Computed values

LAK on r2SCAN geometries predicts that an In atom (neighbours O at 2.05, 2.15, 2.16, 2.21 and 2.39 Å; nearest metal Zn at 2.93 Å; 2.14 Å from the defect) at an O vacancy (charge +1; the missing O was bonded to 3 In and 1 Ga; nearest metals In at 2.0 Å, In at 2.1 Å, In at 2.4 Å, Ga at 2.4 Å and Ga at 2.9 Å) in InGaZnO$_{4}$ in the amorphous state (remark: not checked against measurements; a learned potential made the glass; the isotropic part lacks core polarization; this form is never the stable one in HSE06) has an isotropic ¹¹⁵In hyperfine coupling of 298 MHz, a principal ¹¹⁵In hyperfine value (smallest in size) of 270 MHz, a principal ¹¹⁵In hyperfine value (middle in size) of 272 MHz and a principal ¹¹⁵In hyperfine value (largest in size) of 352 MHz.